Q: What does r2SCAN give for the Ta_Zr defect in ZrSiC₂ (P3m1, trigonal) (sublattice concentration 1/9)?
A: The lattice constant a is 3.362 Å, the lattice constant c is 5.408 Å, the mean distance from the doped site to its 4 nearest neighbours is 2.039 Å and the change in volume per atom is -0.969 %.

Task: estimate the HSE06 result for Ag₂HgGeSTe₃ (Cm, monoclinic).
Answer: lattice constant a 9.028 Å, lattice constant b 8.775 Å, lattice constant c 7.506 Å, density 6.203 g/cm³, mean distance to the nearest neighbour 2.511 Å and mean distance from Ge to its nearest neighbour 2.191 Å

Q: What does r2SCAN give for the Cl_Te defect (next to 4 Pb and 2 Sn) in Pb₂Sn₂SeTe₃ (C2/m, monoclinic) (16.7% Cl doping)?
A: The lattice constant a is 14.59 Å, the lattice constant b is 4.514 Å, the lattice constant c is 7.895 Å and the change in volume per atom is -0.889 %.

Task: estimate the r2SCAN result for the Cd_Ag defect in Ag₂GeS₃ (Cm, monoclinic) (sublattice concentration 1/12).
Answer: lattice constant a 6.984 Å, lattice constant b 11.77 Å, lattice constant c 6.598 Å, mean distance from the doped site to its 4 nearest neighbours 2.558 Å and change in volume per atom 0.986 %

Task: estimate the r2SCAN result for MnFe4Ni5 (P4/m).
Answer: lattice constant a 5.730 Å, lattice constant c 3.475 Å, density 8.322 g/cm³, mean distance to the nearest neighbour 2.470 Å and shortest distance between two atoms 2.460 Å

Q: What does r2SCAN give for the Br_Te defect (site 1 of 2) in Zn₄S₂SeTe (P3m1, trigonal) (sublattice concentration 1/8)?
A: The lattice constant a is 3.990 Å, the lattice constant c is 26.21 Å, the mean distance from the doped site to its 4 nearest neighbours is 2.711 Å and the change in volume per atom is 0.302 %.

Task: estimate the r2SCAN result for the P_S defect in Cd₃SSeTe (P6₃mc, hexagonal) (sublattice concentration 1/6).
Answer: lattice constant a 4.348 Å, lattice constant c 21.72 Å, mean distance from the doped site to its 4 nearest neighbours 2.510 Å and change in volume per atom -0.185 %

Task: estimate the r2SCAN result for the Sr_Cs defect in CsCaHF₂ (P4/mmm, tetragonal) (sublattice concentration 1/8).
Answer: lattice constant a 4.509 Å, lattice constant c 4.517 Å, mean distance from the doped site to its 12 nearest neighbours 2.948 Å and change in volume per atom -1.578 %

Task: estimate the r2SCAN result for the Cu_Pt defect in A15 V₃Pt (Pm3̄n, cubic) (sublattice concentration 1/8).
Answer: lattice constant a 4.771 Å, mean distance from the doped site to its 12 nearest neighbours 2.635 Å and change in volume per atom -0.765 %

Task: estimate the r2SCAN result for MgNbPt2 (P4/mmm).
Answer: lattice constant a 2.879 Å, lattice constant c 7.638 Å, density 13.31 g/cm³, mean distance to the nearest neighbour 2.779 Å and shortest distance between two atoms 2.767 Å

Task: estimate the r2SCAN+D3(BJ) result for S substituting for Te (3-fold site) in hexagonal Sb2Te (P-3m1) (1 in 12).
Answer: lattice constant a 4.287 Å, lattice constant c 17.77 Å, mean distance from the doped site to its 3 nearest neighbours 2.694 Å and change in volume per atom -0.954 %

Task: estimate the r2SCAN result for the La_Ti defect in rutile TiO₂ (12.5% La doping).
Answer: lattice constant a 4.878 Å, lattice constant c 3.060 Å, mean distance from the doped site to its 6 nearest neighbours 2.377 Å and change in volume per atom 15.79 %

Task: estimate the r2SCAN result for cubic Mg₂Ge.
Answer: lattice constant a 6.366 Å
As measured, it has a = 6.38 Å (300 K).

Q: What does r2SCAN give for the Ni_In defect (6-fold site) in Pd₂In₃ (P3̄m1, trigonal) (sublattice concentration 1/18) (remark: doubtful: the k-mesh, or the interpolation on it, may be too coarse)?
A: The lattice constant a is 4.548 Å, the lattice constant c is 5.496 Å and the mean distance from the doped site to its 6 nearest neighbours is 2.731 Å.

Task: estimate the r2SCAN result for Pd4AuZn5 (P4/mmm).
Answer: lattice constant a 2.898 Å, lattice constant c 17.01 Å, density 11.04 g/cm³, mean distance to the nearest neighbour 2.649 Å and shortest distance between two atoms 2.634 Å

Q: What does r2SCAN give for CaZn3Al (I4mm)?
A: The lattice constant a is 4.208 Å and the lattice constant c is 10.75 Å.